Simulation summary

crystal  space group  case  theory  remark  result
HCOOH* → HCO* + OH* on CO/Rh(111) (CO precoverage = 9.9 nm⁻²)  -  slab cell with a surface area of 1.01 nm²  rev-vdW-DF2  this method missed its lab check on clean surfaces' barriers; the barrier may be too high, as the path starts above the reactants' lowest state; the clean surface's value is doubtful  change in apparent activation energy relative to the clean surface, both measured from the gas phase 0.81 eV
Al–I bond cleavage in Al(N(CH3)2)I* to give Al(N(CH3)2)* and I* on Al-terminated Al3Ta(110)  -  -  optB88-vdW//rev-vdW-DF2  this method puts whole depositions too far uphill  ΔE_rxn (species adsorbed separately) 0.65 eV
bare amorphous InGaZnO4  -  O atom (bonded to H and C, and to Zn of the surface; donating an H bond to O) of intact adsorbed MeOH, coverage 0.86 per nm²  PBEsol ΔSCF on r2SCAN+rVV10 geometries  its lab check passed, but had no case like this; one small patch, and a learned potential made the glass  O 1s core-electron binding energy (CEBE) from the adsorbate-free substrate's vacuum level on a scale anchored to one measured line 539.05 eV; ΔBE(O 1s) vs. the substrate peak 2.96 eV
the gas-phase reaction NbO(NEtMe)3 → NbO(NEtMe)2 + NEtMe  -  -  a collision-limit estimate on ωB97M(2)//PBE0-D3(BJ)  not checked against measurements  log10 of an upper bound on the high-pressure rate constant in s⁻¹ at 200 °C -18.1; log10 of an upper bound on the high-pressure rate constant in s⁻¹ at 300 °C -11.3; log10 of an upper bound on the high-pressure rate constant in s⁻¹ at 400 °C -6.5
Pd_4 cluster adsorbed on W(110)  -  unreacted adsorbed state  RPBE  the same calculation in r2SCAN+rVV10 missed its lab check  energy of the heaped or upright form less the flat-lying form 1.98 eV
amorphous indium gallium oxide with an atomic In:Ga ratio of 1:1  -  In atom (neighbours O at 2.03, 2.07 and 2.08 Å; nearest metal Ga at 2.93 Å; 1.49 Å from the defect) with the most spin in its sphere at an O vacancy (charge +1; the missing O was bonded to 1 In and 2 Ga; nearest metals In at 1.5 Å, Ga at 1.8 Å, Ga at 3.5 Å, Ga at 3.5 Å and In at 3.5 Å)  DFT-r2SCAN  a learned potential made the glass; this form is never the stable one in HSE06  local s spin magnetization inside the PAW sphere 0.076 electrons; p spin population ρp inside the atom's PAW sphere 0.089 electrons; d-orbital spin population in the atom's PAW sphere 0.011 electrons
clean (100)-oriented TiN surface  -  reaction ZrCl4 → ZrCl3* + Cl* at a full inhibitor layer of butanethiol (bound by BuSH → C4H9S* + ½ H2; 5.6 per nm²), A = 1.78 nm², P = 10 Pa  transition-state theory on rev-vdW-DF2//r2SCAN+rVV10  not checked against measurements; from a constrained structure, not a true saddle; other bonds change too; the inhibitors move aside, over an unknown barrier; the reference layer relaxed to a lower form; the top may be a constrained point on the way into the layer; with estimated vibrations  log10 of the site-normalized net reaction rate in s⁻¹ at 150 °C, with competing channels neglected -34.9; log10 of the site-normalized net reaction rate in s⁻¹ at 250 °C, with competing channels neglected -28.2; log10 of the site-normalized net reaction rate in s⁻¹ at 350 °C, with competing channels neglected -23.7
elementary step CHOH* → CH* + OH* on the Mo/N termination of β-Mo2N(001)  -  -  rev-vdW-DF2  not checked against measurements; the program warned about an electronic state  ΔE_rxn (species adsorbed separately) -1.72 eV
bare Ge(100), with buckled dimers (p(2×2))  -  Cl atom (in CH3AlCl; bonded to Al) of reacted AlMe2Cl (split into CH3AlCl (on Ge) and CH3 (on Ge)), coverage 0.78 per nm²  r2SCAN+rVV10  other products may be lower  Cl–Al bond length 2.13 angstrom; vertical offset Δz from the highest non-H atom of the pre-adsorption surface 3.1 angstrom
amorphous Si3N4 with 4.3 NH2 and 4.3 NH per nm²  -  C atom (bonded to H, O and C, and to N of the surface) of intact adsorbed butanal, coverage 0.86 per nm²  r2SCAN ΔSCF on r2SCAN+rVV10 geometries  not checked against measurements; one small patch, and a learned potential made the glass; the surface is metastable, as it has a lower form; at best metastable, as a reacted form is lower  core-level C 1s binding-energy shift (relative to C bonded to H, O and C in gaseous butanal) -2.50 eV; initial-state part of the C 1s shift (relative to C bonded to H, O and C in gaseous butanal) -0.42 eV; final-state (screening) part of the C 1s shift (relative to C bonded to H, O and C in gaseous butanal) -2.08 eV
AlN(0001) with θ(NH2) = 0.75 and θ(NH3) = 0.25 per top-layer Al atom  -  reaction N-H* + HfCp2Cl2 → N-Hf(C5H5)2Cl* + HCl (HfCp2Cl2 = dichlorobis(cyclopentadienyl)hafnium), A = 1.00 nm², P = 10 Pa  transition-state theory on HSE06-D3(BJ)//r2SCAN+rVV10  r2SCAN+rVV10 missed its lab check on sticking probabilities; a higher saddle may lie on the way; an upper limit; crowded by its periodic images; the polar slab has an unscreened field  log10 of the site-normalized net reaction rate in s⁻¹ at 150 °C, with competing channels neglected -13.1; log10 of the site-normalized net reaction rate in s⁻¹ at 250 °C, with competing channels neglected -10.7; log10 of the site-normalized net reaction rate in s⁻¹ at 350 °C, with competing channels neglected -9.1; log10 of the site-normalized net reaction rate in s⁻¹ at 450 °C, with competing channels neglected -8.0
Si  Fd-3m  shear plane (111), shear direction [-1-12], remaining stresses zero  DFT-r2SCAN  on a k-mesh that may miss the band edges  calculated bandgap under a shear strain of 17.5% 0.00 eV; calculated bandgap under a shear strain of 21% 0.00 eV
gas-phase electron-impact dissociative ionization e + CHBrI2 → CHBrI⁺ + I + 2e  -  -  ωB97M-V//ωB97X-D3(BJ)  -  thermochemical reaction threshold ΔE(0 K) 9.78 eV
clean C54 TiSi2(001) surface  -  surface Si atom (bonded to Si and 4 Ti, and to Ta of the adsorbate; 0.1 Å below the adsorbate-free surface's top heavy atom; one of 2 alike) beside intact adsorbed TaCl5, surface concentration Γ = 0.64 nm⁻²  PBEsol ΔSCF on r2SCAN+rVV10 geometries  its lab check passed, but had no case like this; the thin slab distorts; the surface is metastable, as it has a lower form; at best metastable, as a reacted form is lower  silicon 2p3/2 electron binding energy below the Fermi level after calibration against a single experimental peak 99.17 eV; ΔBE(Si 2p3/2) vs. the substrate peak 0.02 eV
one Zr atom on free-standing monolayer 1H-MoS2 with two neighbouring empty S columns  -  -  r2SCAN+rVV10  not checked against measurements; a trap on the path costs more to leave; assumes that the spin changes freely; leaving the opening costs more  Eb for penetration through the sheet, from the landing site 2.39 eV
4H-SiC  -  nickel at the silicon position (Ni_Si), 4H polytype, charge -2, spin 1, on the hexagonal site of Si, about C3v symmetry, nucleus: Ni with 4 C at 2.01 to 2.03 Å, part of the defect and with the most spin  DFT-HSE06  transition-metal guests' couplings missed their lab check; the orbital term is left out, and may be large  dipolar hyperfine parameter T for ⁶¹Ni (A∥ = A_iso + 2T) 18.0 MHz
OH-terminated amorphous Al2O3 (7.2 OH nm⁻²)  -  reaction [C5H7O2]* + Ru(tmm)(CO)3 → [C5H7O2]Ru(tmm)(CO)2* + CO (Ru(tmm)(CO)3 = tricarbonyl(trimethylenemethane)ruthenium) at a full inhibitor layer of acetylacetone (enol) (bound by Hacac + OH* → C5H7O2* + H2O; 3.6 per nm²), A = 1.11 nm², P = 10 Pa  transition-state theory on r2SCAN+rVV10  not checked against measurements; an unconfirmed saddle; one patch of a glass that a learned potential made; the slab has a lower form; with estimated vibrations  log10 of the site-normalized net reaction rate in s⁻¹ at 150 °C, with competing channels neglected -17.1; log10 of the site-normalized net reaction rate in s⁻¹ at 250 °C, with competing channels neglected -14.1; log10 of the site-normalized net reaction rate in s⁻¹ at 350 °C, with competing channels neglected -12.1
the gas-phase dissociative ionization e⁻ + MoO2FCl → MoO2Cl⁺ + F + 2 e⁻  -  -  CCSD(T)//ωB97X-D3(BJ)  not checked against measurements; some of this molecule's thresholds have a large triples correction  thermochemical reaction threshold ΔE(0 K) 14.83 eV
NbAl3  I4/mmm  F migration by the interstitial mechanism, in the fastest direction, within the (001) plane, under 1 bar of F2, as if the solution stayed dilute and no compound formed  r2SCAN + harmonic transition-state theory  not checked against measurements; a lower path may have been missed; the barrier differs much at the rougher settings that chose the path; beyond the dilute limit, so only a formal value  log10 permeability in atoms/(m·s) at 100 °C 21.5; log10 permeability in atoms/(m·s) at 400 °C 20.1; log10 permeability in atoms/(m·s) at 800 °C 19.5
Au  Fm-3m  unsupported 0.62-nm-thick nanosheet with (100) faces, made, 3-layer slab  DFT-r2SCAN  -  electronic density of states at the Fermi energy, N(EF) 0.295 states/(eV atom)
gas-phase dissociative electron attachment e⁻ + hmds → (CH3)2SiNSi(CH3)3⁻ + CH3  -  parent molecule: bis(trimethylsilyl)aminyl radical  ωB97M-V//ωB97X-D3(BJ)  not checked against measurements  thermochemical reaction threshold ΔE(0 K) 1.19 eV
gas-phase reaction Sc(OMe)3 + H2O → Sc(OH)(OMe)2 + MeOH  -  -  transition-state theory on CCSD(T)//PBE0-D3(BJ)  not checked against measurements; the saddle lies below the separated products; the reactants first form a complex; the barrier from the reactants' complex may be much higher; at the collision or kT/h limit  base-10 logarithm of the per-molecule reaction rate in s⁻¹ at 400 °C and p(co-reactant) = 100 Pa 6.9
WC  P-6m2  vacancy-mediated migration of silicon, substituting for C, as a complex with a vacant C site  PBEsol on r2SCAN geometries  not checked against measurements  vacancy–solute binding energy, positive for attraction 0.21 eV
gas-phase dissociative ionization e⁻ + Ta(NEtMe) → Ta + NEtMe⁺ (rearranged) + 2 e⁻  -  -  CCSD(T)//ωB97X-D3(BJ)  not checked against measurements; an atom's spin-orbit lowering may be too small  thermochemical reaction threshold ΔE(0 K) 8.76 eV